Task: estimate the PBEsol + Boltzmann transport with a constant mean free path result for HfRh3B (space group Pm-3m) (r2SCAN structure) (remark: not checked against measurements; its Fermi surface is small, so slight doping could change this greatly; it has a gap, or nearly one, in some functional, so may be no metal).
Answer: orbital MR (B ⊥ I, Bλ = 100 T nm, three-axis average) 3.6 %, orbital MR (B ⊥ I, Bλ = 1000 T nm, three-axis average) 240 %, longitudinal orbital magnetoresistance Δρ/ρ at Bℓ = 100 T nm, averaged over three axes 0.14 % and longitudinal orbital magnetoresistance Δρ/ρ at Bℓ = 1000 T nm, averaged over three axes 1.7 %

Q: What does r²SCAN+SOC + Boltzmann transport with a constant mean free path give for LaNi$_2$Sn$_2$ (space group I4/mmm, No. 139) (r²SCAN geometry) (remark: not checked against measurements)?
A: The orbital MR (B ⊥ I, Bλ = 100 T nm, three-axis average) is 0.89 %, the orbital MR (B ⊥ I, Bλ = 1000 T nm, three-axis average) is 21 %, the longitudinal orbital magnetoresistance Δρ/ρ at Bℓ = 100 T nm, averaged over three axes is 0.33 % and the longitudinal orbital magnetoresistance Δρ/ρ at Bℓ = 1000 T nm, averaged over three axes is 8.2 %.

Q: What does PBEsol + Boltzmann transport with a constant mean free path give for Y2Rh3Sn5 (space group Cmc21) (r2SCAN structure, axes a < c < b) (remark: not checked against measurements)?
A: The orbital MR (B ⊥ I, Bλ = 100 T nm, three-axis average) is 3.8 %, the orbital MR (B ⊥ I, Bλ = 1000 T nm, three-axis average) is 85 %, the longitudinal orbital magnetoresistance Δρ/ρ at Bℓ = 100 T nm, averaged over three axes is 1.5 % and the longitudinal orbital magnetoresistance Δρ/ρ at Bℓ = 1000 T nm, averaged over three axes is 25 %.

Q: What does PBEsol + Boltzmann transport with a constant mean free path give for MoBe$_{12}$ (space group I4/mmm, No. 139) (r²SCAN geometry) (remark: not checked against measurements)?
A: The orbital MR (B ⊥ I, Bλ = 100 T nm, three-axis average) is 2.8 %, the orbital MR (B ⊥ I, Bλ = 1000 T nm, three-axis average) is 68 %, the longitudinal orbital magnetoresistance Δρ/ρ at Bℓ = 100 T nm, averaged over three axes is 1.2 % and the longitudinal orbital magnetoresistance Δρ/ρ at Bℓ = 1000 T nm, averaged over three axes is 18 %.

Q: What does r²SCAN+SOC + Boltzmann transport with a constant mean free path give for ScNiGa2 (space group Cmcm) (r2SCAN structure, axes a < c < b) (remark: not checked against measurements)?
A: The orbital MR (B ⊥ I, Bλ = 100 T nm, three-axis average) is 1.4 %, the orbital MR (B ⊥ I, Bλ = 1000 T nm, three-axis average) is 29 %, the longitudinal orbital magnetoresistance Δρ/ρ at Bℓ = 100 T nm, averaged over three axes is 0.32 % and the longitudinal orbital magnetoresistance Δρ/ρ at Bℓ = 1000 T nm, averaged over three axes is 8.1 %.

Task: estimate the LAK + Boltzmann transport with a constant mean free path result for L10 PtZn (r²SCAN geometry) (remark: not checked against measurements).
Answer: orbital MR (B ⊥ I, Bλ = 100 T nm, three-axis average) 0.35 %, orbital MR (B ⊥ I, Bλ = 1000 T nm, three-axis average) 17 %, longitudinal orbital magnetoresistance Δρ/ρ at Bℓ = 100 T nm, averaged over three axes 0.075 % and longitudinal orbital magnetoresistance Δρ/ρ at Bℓ = 1000 T nm, averaged over three axes 1.7 %

Q: What does LAK + Boltzmann transport with a constant mean free path give for Li$_3$Au (space group Fm$\bar{3}$m, No. 225) (r²SCAN geometry) (remark: not checked against measurements; the lattice has imaginary phonons at 295 K in one or more functionals)?
A: The orbital MR (B ⊥ I, Bλ = 100 T nm, three-axis average) is 0.65 %, the orbital MR (B ⊥ I, Bλ = 1000 T nm, three-axis average) is 20 %, the longitudinal orbital magnetoresistance Δρ/ρ at Bℓ = 100 T nm, averaged over three axes is 0.19 % and the longitudinal orbital magnetoresistance Δρ/ρ at Bℓ = 1000 T nm, averaged over three axes is 9.7 %.

Q: What does LAK + Boltzmann transport with a constant mean free path give for BaNi$_2$P$_4$ (space group Immm, No. 71) (crystal structure from r²SCAN, cell edges a, b, c in order of increasing length) (remark: not checked against measurements)?
A: The orbital MR (B ⊥ I, Bλ = 100 T nm, three-axis average) is 1.2 %, the orbital MR (B ⊥ I, Bλ = 1000 T nm, three-axis average) is 45 %, the longitudinal orbital magnetoresistance Δρ/ρ at Bℓ = 100 T nm, averaged over three axes is 0.26 % and the longitudinal orbital magnetoresistance Δρ/ρ at Bℓ = 1000 T nm, averaged over three axes is 7.1 %.

Q: What does r²SCAN + Boltzmann transport with a constant mean free path give for Ca$_3$Hg$_2$ (space group P4/mbm, No. 127) (r²SCAN geometry) (remark: not checked against measurements)?
A: The orbital MR (B ⊥ I, Bλ = 100 T nm, three-axis average) is 4.8 %, the orbital MR (B ⊥ I, Bλ = 1000 T nm, three-axis average) is 65 %, the longitudinal orbital magnetoresistance Δρ/ρ at Bℓ = 100 T nm, averaged over three axes is 2.0 % and the longitudinal orbital magnetoresistance Δρ/ρ at Bℓ = 1000 T nm, averaged over three axes is 22 %.

Task: estimate the PBEsol + Boltzmann transport with a constant mean free path result for Ni$_2$ZrSn (space group Fm$\bar{3}$m, No. 225) (r²SCAN geometry) (remark: not checked against measurements).
Answer: orbital MR (B ⊥ I, Bλ = 100 T nm, three-axis average) 0.62 %, orbital MR (B ⊥ I, Bλ = 1000 T nm, three-axis average) 38 %, longitudinal orbital magnetoresistance Δρ/ρ at Bℓ = 100 T nm, averaged over three axes 0.15 % and longitudinal orbital magnetoresistance Δρ/ρ at Bℓ = 1000 T nm, averaged over three axes 3.0 %

Task: estimate the LAK + Boltzmann transport with a constant mean free path result for cubic SrNbO$_3$ (r²SCAN geometry) (remark: not checked against measurements).
Answer: orbital MR (B ⊥ I, Bλ = 100 T nm, three-axis average) 0.42 %, orbital MR (B ⊥ I, Bλ = 1000 T nm, three-axis average) 13 %, longitudinal orbital magnetoresistance Δρ/ρ at Bℓ = 100 T nm, averaged over three axes 0.17 % and longitudinal orbital magnetoresistance Δρ/ρ at Bℓ = 1000 T nm, averaged over three axes 2.2 %

Q: What does HSE06 + Boltzmann transport with a constant mean free path give for CaPdIn$_2$ (space group Cmcm, No. 63) (at the r2SCAN equilibrium geometry, lattice constants ordered a < c < b) (remark: not checked against measurements)?
A: The orbital MR (B ⊥ I, Bλ = 100 T nm, three-axis average) is 2.7 %, the orbital MR (B ⊥ I, Bλ = 1000 T nm, three-axis average) is 56 %, the longitudinal orbital magnetoresistance Δρ/ρ at Bℓ = 100 T nm, averaged over three axes is 1.0 % and the longitudinal orbital magnetoresistance Δρ/ρ at Bℓ = 1000 T nm, averaged over three axes is 21 %.